| compound | space group | system | method | remark | result |
|---|---|---|---|---|---|
| PdTl2F6 | Fm-3m | - | HSE06 hybrid DFT | - | E_f -1.68 eV/atom |
| trigonal Pt6YB2 | P-31m, trigonal | chlorine substituting for boron (Cl_B), sublattice concentration 1/6 | r2SCAN meta-GGA | - | substitution energy E_sub 0.98 eV |
| tetragonal NdOI | P4/nmm, tetragonal | - | rev-vdW-DF2 | - | average volume per atom 24.6 A^3/atom |
| Ta2Nb2CN | P3m1 | - | HISS | - | electronic DOS in a window of about ±0.2 eV centered on the Fermi energy 0.320 states/eV per atom |
| Ti13Mo13Si2C24 | P1 | middle pair | HISS | - | electronic DOS in a window of about ±0.4 eV centered on the Fermi energy 0.063 states/eV per atom |
| monoclinic Ni3Fe7 (1 0 0) | C2/m, monoclinic | 6.3-Å-thick slab | DFT (PBEsol) | - | magnetic moment 2.05 Bohr magnetons per atom |
| trigonal Sn3Zn6Sr2 | P31m, trigonal | neutral strontium antisite on the tin site (Sr_Sn), supercell size: 33 atoms, reference: pure elements | HSE06 hybrid DFT | doubtful: it includes the strain energy of another functional's geometry | formation energy 1.67 eV |
| tetragonal Rb2AsOF5 | I4mm, tetragonal | - | DFT (PBEsol) | - | incompressibility 18 GPa |